According to r2SCAN+rVV10, the reaction ZrCl4 → ZrCl3* + Cl* (dissociative adsorption) on bare wurtzite ZnO(10-10) (1.34 nm² surface cell) has a Zr-O distance at the transition state (a bond that the reaction forms) of 2.01 Å, a Cl-Zn distance at the transition state (a bond that the reaction forms) of 2.22 Å and a Zr-Cl distance at the transition state (a bond that the reaction breaks) of 3.54 Å.